## Mn(MeCp)(CO)3 adsorbed on α-cristobalite SiO2(101) with 4.9 single silanols per nm², intact molecule, surface coverage 0.61 nm^-2
RPBE-D3//r2SCAN+rVV10 results
remark: the same calculation in r2SCAN+rVV10 missed its lab check
energy of adsorption, negative when adsorption is favorable: -0.65 eV

## CH4 on an amorphous Al2O3 film surface with [OH] = 7.2 nm⁻², intact molecule, surface coverage 0.90 nm^-2
RPA@PBEsol//r2SCAN+rVV10 results
remark: not checked against measurements; one small patch, and a learned potential made the glass; the surface is metastable, as it has a lower form
energy of adsorption, negative when adsorption is favorable: -0.12 eV

## CO2 adsorbate on a hydroxylated monoclinic HfO2(-111) surface with terminal and bridging OH coverages of 2.3 and 2.3 per nm², respectively, intact molecule, surface coverage 0.76 nm^-2
HSE06-D3//r2SCAN+rVV10 results
remark: not checked against measurements; at best metastable, as a reacted form is lower in r2SCAN+rVV10
energy of adsorption, negative when adsorption is favorable: -1.05 eV

## Si(100)-(2×1) with one NH2 and one H on each dimer (NH2 all on the same side of the row) and adsorbed H2S, intact molecule, surface coverage 0.85 nm^-2
RPA@PBEsol//r2SCAN+rVV10 results
remark: not checked against measurements
energy of adsorption, negative when adsorption is favorable: -0.22 eV

## PH3 adsorbed on the Mo(110)(2×1)-O surface with O in threefold hollows at 1/2 ML, intact molecule, surface coverage 0.89 nm^-2
RPBE results
remark: not checked against measurements
energy of adsorption, negative when adsorption is favorable: -0.47 eV